First-principles data

With r²SCAN+rVV10, we obtain for the etch step (*O)3SiF + CF4(g) → (*O)2SiF2 + *OCF3 (CF4 breaking the Si-O back bond) on hydroxylated (101) face of α-cristobalite (SiO$_{2}$) bearing 4.9 Q³ silanols per nm² (1.63 nm² cell) a Si-F distance at the transition state (a bond that the reaction forms) of 1.69 Å, a O-C distance at the transition state (a bond that the reaction forms) of 2.34 Å, a F-C distance at the transition state (a bond that the reaction breaks) of 2.23 Å, a Si-O distance at the transition state (a bond that the reaction breaks) of 1.75 Å and a lower bound on the transition state's imaginary frequency of 213 cm-1.